Relaxed structures from a DFT study of Co on Al's site in Al7BN8 (Cm)

They can include metastable forms and reference structures, such as a clean host or a free molecule. Learned potentials proposed many of the starting structures, and made any amorphous part.

A periodic cell (Al41B6CoN48, charge -2, atomic moments summing to 2.1 μB), relaxed in HSE06:
96
Lattice="9.7657 0 0.0055 4.8829 -9.1373 0.0027 -0.0177 0 -10.5579" pbc="T T T"
Al 4.884 -9.132 -10.553
Al 9.876 -9.136 -10.529
Al 5.026 -6.114 -10.528
N 12.884 -6.074 -10.545
N 8.002 -3.056 -10.523
Al 9.875 -3.058 -10.526
Al 4.864 -3.046 -10.55
Al 2.477 -4.606 -9.652
Al 2.495 -1.447 -9.652
N 5.335 -7.649 -9.634
N 10.403 -7.596 -9.63
Al 12.306 -7.584 -9.642
Al 7.374 -4.617 -9.645
N 10.361 -4.607 -9.632
N 5.478 -4.543 -9.639
N 5.501 -1.554 -9.632
Al 7.375 -1.564 -9.649
N 10.373 -1.51 -9.637
Co 7.487 -7.436 -9.489
Al 4.973 -7.607 -7.871
Al 9.82 -7.649 -7.851
Al 4.957 -4.593 -7.864
Al 9.82 -4.565 -7.858
Al 4.952 -1.522 -7.861
Al 9.849 -1.531 -7.859
N 12.789 -7.478 -7.761
N 3.03 -4.715 -7.797
N 7.911 -4.384 -7.77
N 7.929 -1.638 -7.801
N 3.043 -1.428 -7.794
N 7.966 -7.84 -7.575
Al 7.386 -6.127 -7.059
B 7.358 -9.127 -6.955
N 5.536 -6.093 -6.987
N 10.583 -6.097 -7.013
B 12.213 -6.108 -7.002
Al 2.5 -3.059 -6.99
N 5.704 -3.05 -7.015
B 7.35 -3.052 -7.011
N 10.425 -3.053 -6.992
N 0.826 -0.011 -7
N 5.557 -0.025 -6.984
Al 7.389 0 -6.976
N 12.743 -6.098 -5.39
N 7.857 -3.033 -5.407
Al 4.879 -6.098 -5.282
N 8.003 -6.08 -5.277
Al 9.875 -6.099 -5.267
N 3.128 -3.058 -5.258
Al 9.754 -3.054 -5.281
Al 5.006 -3.047 -5.264
Al 0.133 -0.008 -5.257
N 2.973 -0.043 -5.342
Al 4.868 -0.012 -5.278
N 8.019 -0.006 -5.244
Al 12.259 -7.65 -4.361
N 5.494 -7.594 -4.361
Al 7.381 -7.581 -4.382
N 10.377 -7.645 -4.364
N 5.485 -4.592 -4.364
Al 7.369 -4.594 -4.401
N 10.381 -4.551 -4.364
Al 2.494 -4.548 -4.368
Al 7.375 -1.496 -4.357
Al 2.486 -1.58 -4.343
N 10.367 -1.564 -4.349
N 5.493 -1.507 -4.348
Al 4.968 -7.625 -2.575
Al 9.835 -7.608 -2.58
N 7.926 -7.487 -2.555
N 7.921 -4.653 -2.589
Al 4.957 -4.559 -2.579
Al 9.832 -4.586 -2.583
Al 4.946 -1.535 -2.565
Al 9.841 -1.517 -2.566
N 12.812 -7.748 -2.521
N 3.04 -4.444 -2.528
N 3.028 -1.674 -2.517
N 7.922 -1.397 -2.514
N 5.707 -6.085 -1.754
Al 7.395 -9.114 -1.672
B 7.356 -6.057 -1.734
N 10.439 -6.098 -1.73
Al 12.273 -6.095 -1.701
Al 7.389 -3.056 -1.692
N 10.591 -3.055 -1.73
B 2.46 -3.038 -1.708
N 5.545 -3.047 -1.713
N 0.667 -0.005 -1.728
N 5.722 -0.002 -1.744
B 7.343 -0.011 -1.714
N 7.903 -5.954 -0.308
N 2.979 -3.055 -0.125
N 7.866 -0.02 -0.143
Al 9.738 -6.111 -0.006
N 3.186 -0.046 -0.015

A periodic cell (Al41B6CoN48, charge -3, atomic moments summing to 1.2 μB), relaxed in HSE06 with forces of up to 0.11 eV/Å left:
96
Lattice="9.7657 0 0.0055 4.8829 -9.1373 0.0027 -0.0177 0 -10.5579" pbc="T T T"
Al 4.903 -9.125 -10.544
Al 9.876 -9.131 -10.521
Al 5.056 -6.114 -10.527
Al 9.689 -6.12 -10.527
N 12.903 -6.072 -10.543
N 8.004 -3.077 -10.51
Al 9.875 -3.061 -10.519
Al 4.871 -3.048 -10.543
N 5.357 -7.645 -9.631
N 10.44 -7.609 -9.635
Al 12.328 -7.585 -9.637
Al 7.402 -4.685 -9.601
Al 2.486 -4.605 -9.648
N 10.375 -4.601 -9.632
N 5.487 -4.539 -9.637
N 5.505 -1.554 -9.629
Al 7.38 -1.574 -9.643
N 10.375 -1.511 -9.632
Al 2.498 -1.421 -9.642
Co 7.6 -7.257 -9.419
Al 5.006 -7.609 -7.87
Al 9.77 -7.627 -7.876
Al 4.974 -4.587 -7.861
Al 9.782 -4.584 -7.867
Al 4.948 -1.509 -7.857
Al 9.84 -1.539 -7.853
N 12.809 -7.468 -7.754
N 3.04 -4.717 -7.793
N 7.924 -1.603 -7.795
N 3.04 -1.456 -7.79
N 7.891 -4.289 -7.722
N 7.939 -7.918 -7.557
Al 7.416 -6.13 -7.159
Al 12.265 -9.113 -6.973
N 5.552 -6.089 -6.989
N 10.594 -6.098 -7.013
B 12.221 -6.109 -7.007
Al 2.493 -3.075 -6.987
N 10.418 -3.066 -6.992
N 5.692 -3.027 -7.003
B 7.346 -3.014 -6.994
N 0.813 -0.033 -6.989
B 2.468 -0.026 -6.952
N 5.551 -0.005 -6.989
N 12.749 -6.096 -5.381
N 7.854 -3.006 -5.387
Al 4.888 -6.096 -5.292
N 8.003 -6.079 -5.317
Al 9.871 -6.099 -5.278
Al 9.75 -3.055 -5.279
Al 4.997 -3.038 -5.26
N 2.97 -0.063 -5.326
Al 0.124 -0.014 -5.253
Al 4.862 -0.005 -5.285
N 3.119 -3.061 -5.248
N 8.01 -0.001 -5.235
N 5.493 -7.596 -4.368
Al 7.383 -7.581 -4.414
N 10.377 -7.641 -4.363
Al 12.257 -7.643 -4.355
Al 2.491 -4.552 -4.362
N 5.484 -4.587 -4.37
Al 7.37 -4.593 -4.431
N 10.379 -4.554 -4.361
Al 2.482 -1.583 -4.327
N 10.363 -1.567 -4.339
N 5.487 -1.499 -4.341
Al 7.37 -1.488 -4.341
Al 4.968 -7.626 -2.581
Al 9.834 -7.604 -2.577
N 7.925 -7.493 -2.586
Al 4.955 -4.558 -2.583
N 7.918 -4.648 -2.618
Al 9.828 -4.594 -2.577
Al 4.944 -1.531 -2.556
Al 9.84 -1.518 -2.556
N 12.813 -7.747 -2.517
N 3.039 -4.444 -2.523
N 3.026 -1.672 -2.502
N 7.922 -1.4 -2.501
N 5.698 -6.085 -1.773
B 7.353 -6.058 -1.772
Al 7.401 -9.091 -1.655
N 10.437 -6.1 -1.714
Al 12.271 -6.095 -1.688
Al 7.392 -3.073 -1.681
N 10.591 -3.056 -1.726
B 2.463 -3.034 -1.695
N 5.546 -3.048 -1.712
N 0.672 -0.002 -1.727
N 5.725 -0.001 -1.739
B 7.348 -0.015 -1.701
N 7.891 -5.96 -0.38
N 2.984 -3.047 -0.121
N 7.883 -0.026 -0.143
N 3.19 -0.02 0.001

A periodic cell (Al41B6CoN48, charge +4, atomic moments summing to 1.9 μB), relaxed in HSE06 with forces of up to 0.21 eV/Å left:
96
Lattice="9.7657 0 0.0055 4.8829 -9.1373 0.0027 -0.0177 0 -10.5579" pbc="T T T"
N 7.947 -9.135 -10.526
Al 9.961 -6.118 -10.467
N 7.998 -3.095 -10.538
Al 9.884 -3.08 -10.54
Al 5.101 0 -10.549
Co 7.278 -7.761 -9.664
N 5.504 -7.697 -9.676
N 10.532 -7.642 -9.668
Al 12.371 -7.623 -9.67
Al 7.348 -1.562 -9.654
N 8.197 -6.165 -9.574
Al 2.533 -4.613 -9.63
N 5.506 -4.562 -9.643
N 10.419 -4.58 -9.598
Al 2.429 -1.555 -9.602
N 5.433 -1.557 -9.635
N 10.339 -1.522 -9.628
Al 7.334 -4.386 -9.447
N 8.264 -6.82 -8.376
Al 10.084 -7.533 -7.915
Al 4.939 -4.575 -7.851
Al 9.77 -1.57 -7.86
Al 4.971 -7.643 -7.791
N 12.843 -7.51 -7.81
N 3.055 -4.714 -7.788
Al 9.855 -4.514 -7.824
N 7.871 -1.609 -7.803
Al 4.941 -1.501 -7.838
N 7.923 -4.237 -7.692
N 2.987 -1.411 -7.742
N 10.366 -9.084 -7.02
Al 12.236 -9.13 -6.976
N 5.565 -6.106 -7.02
N 10.647 -6.037 -7.001
B 12.254 -6.042 -6.966
Al 7.355 -5.839 -6.965
N 5.683 -3.028 -7.014
B 7.331 -2.965 -6.958
N 10.427 -3.022 -6.965
N 0.85 -0.068 -6.992
Al 2.486 -3.122 -6.938
B 2.291 -0.463 -6.767
N 12.74 -6.096 -5.409
N 7.841 -3.006 -5.379
N 2.938 -0.086 -5.445
Al 4.862 -6.095 -5.289
N 8.014 -6.115 -5.31
Al 9.897 -6.096 -5.266
Al 4.993 -3.048 -5.259
Al 9.739 -3.045 -5.257
Al 4.864 -0.017 -5.292
N 7.976 -0.006 -5.259
N 3.119 -3.073 -5.231
Al 0.066 -0.031 -5.224
Al 7.33 -7.621 -4.489
Al 12.224 -7.652 -4.382
N 5.471 -7.606 -4.389
N 10.336 -7.649 -4.372
Al 2.468 -4.559 -4.36
N 5.495 -4.606 -4.382
Al 7.368 -4.581 -4.431
N 10.351 -4.558 -4.351
N 5.459 -1.499 -4.364
Al 2.468 -1.627 -4.309
N 10.365 -1.559 -4.338
Al 7.337 -1.485 -4.349
Al 4.903 -7.67 -2.624
Al 9.831 -7.603 -2.599
N 7.872 -7.457 -2.594
N 7.882 -4.779 -2.562
Al 9.835 -4.607 -2.58
Al 4.913 -4.535 -2.623
Al 4.943 -1.549 -2.586
Al 9.804 -1.547 -2.58
N 12.766 -7.766 -2.528
N 3.007 -4.451 -2.509
N 3.023 -1.663 -2.483
N 7.888 -1.413 -2.51
B 7.203 -6.112 -2.252
N 5.753 -6.113 -1.818
Al 2.452 0 -1.774
N 5.671 -0.007 -1.758
N 10.382 -6.11 -1.674
Al 12.253 -6.112 -1.71
B 2.431 -3.065 -1.709
N 5.524 -3.067 -1.725
Al 7.351 -3.078 -1.705
N 10.569 -3.069 -1.731
N 0.637 -0.014 -1.744
B 7.331 -0.027 -1.749
N 7.863 -0.043 -0.158
Al 5.062 -6.053 -0.054
N 2.974 -3.05 -0.111
Al 9.728 -0.104 -0.06
N 12.972 -6.104 0.004
Al 4.868 -3.053 -0.018

A periodic cell (Al41B6CoN48, charge -4), relaxed in HSE06 with forces of up to 0.12 eV/Å left:
96
Lattice="9.7657 0 0.0055 4.8829 -9.1373 0.0027 -0.0177 0 -10.5579" pbc="T T T"
N 8.067 -9.126 -10.543
Al 9.901 -9.116 -10.514
Al 5.073 -6.115 -10.526
Al 4.862 -3.053 -10.546
N 7.997 -3.098 -10.505
Al 9.868 -3.085 -10.518
Al 9.655 -6.192 -10.435
N 10.598 -7.655 -9.651
Al 2.48 -4.607 -9.651
Al 7.366 -1.591 -9.651
N 5.149 -7.683 -9.634
Al 12.48 -7.596 -9.643
Al 7.397 -4.727 -9.571
N 10.382 -4.607 -9.635
N 5.477 -4.536 -9.635
N 5.493 -1.564 -9.634
N 10.38 -1.527 -9.638
Al 2.504 -1.41 -9.647
Co 7.691 -7.13 -9.351
Al 9.72 -7.584 -7.975
Al 4.966 -4.578 -7.862
Al 9.754 -4.61 -7.882
Al 4.934 -1.493 -7.862
Al 9.824 -1.546 -7.861
Al 5.012 -7.605 -7.849
N 3.039 -4.708 -7.794
N 7.91 -1.577 -7.802
N 3.026 -1.463 -7.794
N 12.823 -7.445 -7.708
N 7.876 -4.247 -7.704
N 7.895 -7.927 -7.556
Al 7.409 -6.118 -7.208
N 10.405 -9.114 -7.008
Al 12.235 -9.086 -6.981
N 5.542 -6.074 -6.98
N 10.597 -6.099 -7.013
B 12.21 -6.122 -7.006
Al 2.474 -3.08 -6.995
N 10.399 -3.075 -6.998
N 5.673 -3.012 -7.001
B 7.332 -2.998 -6.99
N 0.793 -0.045 -6.988
B 2.446 -0.024 -6.96
N 12.741 -6.091 -5.359
N 7.841 -2.999 -5.382
Al 9.731 -9.13 -5.303
Al 4.875 -6.093 -5.289
N 7.992 -6.078 -5.332
Al 9.86 -6.105 -5.293
Al 9.737 -3.062 -5.285
Al 4.978 -3.035 -5.263
N 2.957 -0.066 -5.329
Al 0.102 -0.02 -5.257
N 3.099 -3.062 -5.25
N 7.988 -0.001 -5.236
N 5.481 -7.601 -4.374
Al 7.373 -7.58 -4.43
N 10.364 -7.64 -4.361
Al 12.244 -7.641 -4.351
Al 2.471 -4.552 -4.357
N 5.474 -4.582 -4.37
Al 7.361 -4.596 -4.44
N 10.36 -4.56 -4.356
Al 2.471 -1.58 -4.33
N 10.352 -1.571 -4.344
N 5.467 -1.494 -4.349
Al 7.35 -1.488 -4.346
Al 4.954 -7.633 -2.585
Al 9.824 -7.608 -2.57
N 7.914 -7.502 -2.6
N 7.905 -4.659 -2.626
Al 4.938 -4.567 -2.584
Al 9.812 -4.617 -2.561
Al 4.933 -1.536 -2.559
Al 9.83 -1.532 -2.563
N 12.804 -7.752 -2.52
N 3.022 -4.444 -2.525
N 3.017 -1.672 -2.503
N 7.912 -1.424 -2.519
N 5.684 -6.096 -1.784
B 7.341 -6.066 -1.773
N 5.716 -0.016 -1.75
N 10.412 -6.115 -1.686
Al 12.245 -6.102 -1.677
N 5.536 -3.057 -1.718
Al 7.385 -3.094 -1.677
N 10.579 -3.064 -1.728
B 2.454 -3.038 -1.695
N 0.674 -0.012 -1.74
B 7.34 -0.046 -1.699
Al 7.405 -9.086 -1.648
N 7.855 -5.967 -0.389
N 7.885 -0.084 -0.192
N 2.978 -3.038 -0.129
N 12.94 -6.039 -0.006
Al 9.781 -0.039 -0.01

A periodic cell (Al41B6CoN48, charge +2, atomic moments summing to 1.8 μB), relaxed in HSE06 with forces of up to 0.11 eV/Å left:
96
Lattice="9.7657 0 0.0055 4.8829 -9.1373 0.0027 -0.0177 0 -10.5579" pbc="T T T"
N 7.972 -9.113 -10.548
Al 9.922 -9.128 -10.549
N 12.944 -6.101 -10.531
Al 9.887 -3.055 -10.534
N 8.008 -3.043 -10.53
Co 7.454 -7.616 -9.68
N 10.433 -7.591 -9.672
Al 12.304 -7.595 -9.658
N 5.593 -7.649 -9.645
Al 2.499 -4.616 -9.642
N 10.371 -4.604 -9.628
N 5.5 -4.54 -9.632
Al 7.367 -4.499 -9.612
Al 2.452 -1.498 -9.614
N 5.446 -1.537 -9.629
Al 7.352 -1.549 -9.646
N 10.357 -1.503 -9.618
N 8.076 -7.144 -8.124
Al 9.958 -7.537 -7.902
Al 4.949 -4.574 -7.858
Al 9.835 -4.546 -7.851
Al 9.781 -1.571 -7.857
Al 5.019 -7.622 -7.819
N 12.858 -7.51 -7.813
N 3.045 -4.718 -7.794
N 7.917 -4.311 -7.786
N 7.88 -1.625 -7.792
Al 4.948 -1.5 -7.838
N 2.994 -1.412 -7.728
N 10.38 -9.085 -7.019
Al 12.246 -9.12 -6.981
N 5.551 -6.086 -6.987
N 10.64 -6.058 -7.004
B 12.251 -6.059 -6.973
Al 7.361 -5.877 -6.954
N 5.69 -3.031 -7.012
B 7.328 -2.998 -6.997
N 10.419 -3.047 -6.981
N 0.853 -0.07 -6.977
Al 2.484 -3.126 -6.947
B 2.303 -0.443 -6.757
N 12.746 -6.099 -5.397
N 7.847 -3.043 -5.392
N 2.945 -0.075 -5.422
Al 4.872 -6.095 -5.268
N 8.022 -6.099 -5.271
Al 9.905 -6.095 -5.258
Al 5.011 -3.056 -5.25
Al 9.744 -3.056 -5.264
Al 4.872 -0.015 -5.29
N 7.99 -0.007 -5.259
N 3.13 -3.074 -5.237
Al 0.084 -0.02 -5.216
N 10.353 -7.655 -4.369
Al 12.241 -7.655 -4.365
N 5.486 -7.604 -4.368
Al 7.355 -7.59 -4.4
N 5.5 -4.603 -4.356
Al 7.379 -4.605 -4.353
N 5.477 -1.5 -4.362
Al 7.358 -1.497 -4.359
Al 2.487 -4.557 -4.345
N 10.371 -4.552 -4.35
Al 2.48 -1.625 -4.306
N 10.37 -1.564 -4.34
Al 4.943 -7.639 -2.59
Al 9.84 -7.608 -2.587
N 7.912 -7.492 -2.55
Al 4.953 -4.557 -2.582
Al 9.85 -4.591 -2.571
Al 4.963 -1.544 -2.576
Al 9.823 -1.53 -2.568
N 12.796 -7.76 -2.521
N 7.924 -4.723 -2.504
N 3.037 -4.442 -2.5
N 3.041 -1.667 -2.49
N 7.91 -1.398 -2.515
N 5.719 -6.107 -1.763
B 7.321 -6.119 -1.807
N 10.44 -6.104 -1.717
Al 12.284 -6.106 -1.697
B 2.451 -3.055 -1.706
N 5.544 -3.054 -1.709
Al 7.38 -3.053 -1.694
N 10.595 -3.054 -1.725
N 0.658 -0.01 -1.732
Al 2.485 -0.002 -1.746
N 5.709 -0.004 -1.744
B 7.35 -0.008 -1.738
N 7.879 -6.061 -0.181
N 2.975 -3.037 -0.098
N 7.888 -0.007 -0.128
Al 5.068 -6.066 -0.005
Al 9.821 -6.097 -0.001
Al 4.875 -3.045 0.001
Al 9.782 -0.036 -0.021

A periodic cell (Al41B6CoN48, charge +2, atomic moments summing to 3.6 μB), relaxed in HSE06 with forces of up to 0.14 eV/Å left:
96
Lattice="9.7657 0 0.0055 4.8829 -9.1373 0.0027 -0.0177 0 -10.5579" pbc="T T T"
N 8.028 -9.11 -10.52
Al 9.944 -9.125 -10.531
Al 9.841 -6.097 -10.492
N 12.956 -6.086 -10.546
N 8.015 -3.058 -10.538
Al 9.899 -3.056 -10.528
N 7.934 -6.084 -10.364
N 10.485 -7.6 -9.654
Al 12.342 -7.589 -9.652
Al 7.364 -1.551 -9.65
N 5.512 -7.645 -9.635
Co 7.411 -7.592 -9.621
Al 2.523 -4.605 -9.64
N 10.41 -4.582 -9.61
N 5.504 -4.535 -9.637
Al 2.469 -1.488 -9.619
N 5.469 -1.546 -9.628
N 10.367 -1.498 -9.624
Al 7.369 -4.459 -9.54
N 8.077 -7.346 -8.038
Al 9.973 -7.561 -7.898
Al 4.954 -4.579 -7.856
Al 9.792 -1.576 -7.861
Al 4.994 -7.626 -7.824
N 12.844 -7.501 -7.787
N 3.055 -4.721 -7.789
Al 9.848 -4.55 -7.842
N 7.892 -1.633 -7.796
Al 4.955 -1.506 -7.843
N 7.925 -4.32 -7.745
N 2.999 -1.422 -7.735
N 10.396 -9.106 -7.008
Al 12.252 -9.13 -6.979
N 5.558 -6.095 -6.998
N 10.639 -6.066 -7.003
B 12.249 -6.077 -6.976
Al 7.378 -5.942 -6.997
Al 2.488 -3.126 -6.951
N 5.695 -3.036 -7.01
B 7.335 -3.004 -6.984
N 10.424 -3.049 -6.974
N 0.845 -0.079 -6.981
B 2.309 -0.428 -6.785
N 12.742 -6.101 -5.392
N 7.851 -3.028 -5.39
N 2.948 -0.083 -5.433
Al 4.867 -6.099 -5.285
N 8.017 -6.109 -5.295
Al 9.9 -6.101 -5.266
Al 5 -3.052 -5.258
Al 9.749 -3.053 -5.263
Al 4.874 -0.02 -5.292
N 7.985 -0.012 -5.252
N 3.122 -3.071 -5.234
Al 0.078 -0.03 -5.228
Al 7.343 -7.613 -4.462
N 10.344 -7.654 -4.362
Al 12.234 -7.656 -4.37
N 5.479 -7.61 -4.379
Al 2.476 -4.558 -4.354
N 5.491 -4.604 -4.369
Al 7.365 -4.595 -4.424
N 5.47 -1.504 -4.356
Al 7.351 -1.496 -4.351
N 10.358 -4.559 -4.348
Al 2.474 -1.62 -4.306
N 10.367 -1.563 -4.333
Al 4.921 -7.658 -2.606
Al 9.84 -7.598 -2.581
N 7.885 -7.458 -2.589
N 7.892 -4.758 -2.553
Al 9.844 -4.6 -2.571
Al 4.926 -4.536 -2.602
Al 4.955 -1.536 -2.572
Al 9.823 -1.527 -2.561
N 12.782 -7.756 -2.523
N 3.02 -4.439 -2.507
N 3.033 -1.645 -2.486
N 7.907 -1.407 -2.511
B 7.228 -6.11 -2.152
N 5.735 -6.104 -1.815
Al 7.368 -9.118 -1.709
N 10.411 -6.1 -1.686
Al 12.265 -6.101 -1.69
N 5.537 -3.056 -1.716
Al 7.368 -3.064 -1.696
N 10.584 -3.057 -1.727
B 2.447 -3.049 -1.701
N 0.659 -0.001 -1.723
N 5.702 0.001 -1.744
B 7.339 -0.008 -1.73
N 2.98 -3.03 -0.109
N 7.884 -0.014 -0.139
Al 5.085 -6.069 -0.011
Al 4.878 -3.04 0
Al 9.772 -0.027 -0.01

A periodic cell (Al41B6CoN48, charge +1, atomic moments summing to 2.8 μB), relaxed in HSE06 with forces of up to 0.11 eV/Å left:
96
Lattice="9.7657 0 0.0055 4.8829 -9.1373 0.0027 -0.0177 0 -10.5579" pbc="T T T"
N 8.051 -9.123 -10.528
N 12.905 -6.095 -10.53
N 8.018 -3.054 -10.537
Al 9.897 -3.044 -10.535
Al 5.047 -0.004 -10.543
N 5.526 -7.59 -9.611
Co 7.419 -7.592 -9.615
N 10.372 -7.586 -9.633
Al 12.26 -7.577 -9.636
Al 2.486 -4.602 -9.645
N 10.361 -4.604 -9.639
N 5.485 -4.529 -9.633
Al 7.354 -4.514 -9.629
Al 7.38 -1.561 -9.64
Al 2.486 -1.48 -9.629
N 5.498 -1.548 -9.633
N 10.373 -1.489 -9.627
Al 9.863 -7.636 -7.857
Al 4.943 -4.581 -7.852
Al 9.834 -4.566 -7.854
Al 4.952 -1.521 -7.855
N 7.876 -7.813 -7.782
Al 4.956 -7.607 -7.813
N 12.807 -7.498 -7.796
N 3.025 -4.713 -7.797
N 7.916 -4.456 -7.806
N 7.91 -1.669 -7.792
Al 9.827 -1.549 -7.847
N 3.028 -1.407 -7.788
N 5.536 -6.088 -6.985
Al 7.363 -6.074 -6.978
N 10.585 -6.102 -7.017
B 12.222 -6.089 -6.991
Al 2.493 -3.061 -6.973
N 10.42 -3.058 -6.991
N 5.706 -3.05 -7.014
B 7.328 -3.038 -6.989
B 2.435 -0.059 -6.981
N 0.817 -0.02 -7.011
N 5.536 -0.005 -6.996
Al 7.381 -0.014 -6.977
N 12.735 -6.096 -5.404
N 7.856 -3.053 -5.407
N 2.972 -0.016 -5.41
Al 4.868 -6.093 -5.269
N 8.02 -6.106 -5.27
Al 9.9 -6.098 -5.255
N 3.134 -3.052 -5.252
Al 9.757 -3.052 -5.274
Al 5.012 -3.05 -5.255
Al 0.124 -0.013 -5.251
Al 4.875 -0.01 -5.276
N 8.015 -0.008 -5.254
Al 12.256 -7.655 -4.367
N 5.492 -7.596 -4.363
Al 7.372 -7.594 -4.38
N 10.375 -7.648 -4.359
N 5.495 -4.599 -4.359
Al 7.376 -4.609 -4.376
Al 2.49 -4.539 -4.364
N 10.374 -4.549 -4.355
Al 2.493 -1.566 -4.358
N 5.495 -1.502 -4.356
Al 7.377 -1.495 -4.361
N 10.378 -1.557 -4.349
Al 4.956 -7.629 -2.586
Al 9.846 -7.606 -2.583
Al 9.846 -4.58 -2.577
Al 4.955 -4.549 -2.585
Al 4.965 -1.535 -2.577
Al 9.848 -1.511 -2.57
N 12.806 -7.75 -2.516
N 7.92 -7.48 -2.534
N 7.922 -4.709 -2.526
N 3.038 -4.436 -2.514
N 3.042 -1.648 -2.505
N 7.929 -1.389 -2.511
N 5.71 -6.091 -1.754
B 7.33 -6.099 -1.778
N 5.557 -9.13 -1.708
Al 7.392 -9.121 -1.704
N 10.612 -9.135 -1.738
B 12.238 -9.134 -1.732
N 10.429 -6.096 -1.712
Al 12.275 -6.094 -1.702
B 2.458 -3.041 -1.716
N 5.55 -3.046 -1.713
Al 7.389 -3.047 -1.704
N 10.6 -3.045 -1.731
N 7.83 -6.106 -0.186
N 12.768 -9.129 -0.107
N 2.981 -3.037 -0.117
Al 5.031 -6.051 0.001
Al 9.787 -6.101 -0.002
Al 4.882 -3.033 -0.002
Al 0.024 -0.005 -0.003

A periodic cell (Al41B6CoN48, charge +1, atomic moments summing to 4.4 μB), relaxed in HSE06 with forces of up to 0.13 eV/Å left:
96
Lattice="9.7657 0 0.0055 4.8829 -9.1373 0.0027 -0.0177 0 -10.5579" pbc="T T T"
N 8.014 -9.13 -10.528
Al 9.931 -9.135 -10.536
N 12.908 -6.095 -10.53
N 8.011 -3.053 -10.533
Al 9.891 -3.052 -10.535
N 5.502 -7.643 -9.638
Co 7.382 -7.631 -9.635
N 10.378 -7.588 -9.632
Al 12.265 -7.582 -9.639
Al 2.491 -4.604 -9.641
N 10.371 -4.599 -9.632
N 5.488 -4.542 -9.634
Al 7.362 -4.516 -9.621
Al 7.368 -1.563 -9.639
Al 2.471 -1.502 -9.622
N 5.481 -1.548 -9.636
N 10.364 -1.498 -9.63
Al 9.872 -7.625 -7.852
Al 4.948 -4.581 -7.853
Al 9.84 -4.56 -7.851
Al 4.953 -1.516 -7.852
N 7.92 -7.767 -7.775
Al 4.954 -7.612 -7.826
N 12.809 -7.493 -7.796
N 3.033 -4.707 -7.795
N 7.921 -4.442 -7.797
N 7.909 -1.663 -7.793
Al 9.824 -1.546 -7.849
N 3.028 -1.397 -7.79
N 5.543 -6.094 -6.995
Al 7.375 -6.066 -6.975
N 10.595 -6.093 -7.012
B 12.225 -6.085 -6.989
Al 2.496 -3.058 -6.972
N 10.424 -3.05 -6.989
N 5.707 -3.048 -7.015
B 7.331 -3.037 -6.989
B 2.439 -0.05 -6.983
N 0.825 -0.014 -7.016
N 5.541 -0.002 -6.995
Al 7.383 -0.009 -6.977
N 12.74 -6.094 -5.403
N 7.856 -3.047 -5.405
N 2.974 -0.009 -5.412
Al 4.874 -6.093 -5.276
N 8.022 -6.097 -5.263
Al 9.902 -6.094 -5.254
N 3.137 -3.049 -5.252
Al 5.015 -3.049 -5.256
Al 9.757 -3.05 -5.274
Al 0.127 -0.008 -5.254
Al 4.878 -0.005 -5.278
N 8.018 -0.005 -5.255
Al 12.258 -7.653 -4.367
N 5.495 -7.593 -4.362
Al 7.375 -7.586 -4.379
N 10.376 -7.644 -4.357
N 5.497 -4.599 -4.359
Al 7.378 -4.605 -4.372
Al 2.493 -4.538 -4.364
N 10.376 -4.546 -4.353
Al 2.494 -1.565 -4.362
N 10.379 -1.554 -4.352
N 5.493 -1.5 -4.357
Al 7.375 -1.492 -4.363
Al 4.952 -7.631 -2.587
Al 9.847 -7.603 -2.581
Al 4.957 -4.553 -2.585
Al 9.847 -4.583 -2.575
Al 4.962 -1.538 -2.579
Al 9.841 -1.517 -2.577
N 12.802 -7.752 -2.515
N 7.921 -7.48 -2.525
N 7.922 -4.71 -2.518
N 3.039 -4.436 -2.514
N 3.04 -1.65 -2.507
N 7.922 -1.391 -2.513
B 7.333 -6.098 -1.77
Al 7.378 -9.128 -1.724
N 5.717 -6.095 -1.749
N 10.433 -6.095 -1.71
Al 12.276 -6.095 -1.7
B 2.456 -3.045 -1.717
N 5.548 -3.048 -1.714
Al 7.386 -3.049 -1.701
N 10.598 -3.047 -1.731
N 0.664 0 -1.718
N 5.713 0 -1.74
B 7.346 -0.002 -1.731
N 7.869 -6.083 -0.152
N 2.982 -3.038 -0.118
N 7.865 -0.002 -0.118
Al 5.031 -6.069 0.001
Al 9.797 -6.094 0.005
Al 4.882 -3.043 -0.002
Al 9.758 -0.026 -0.012
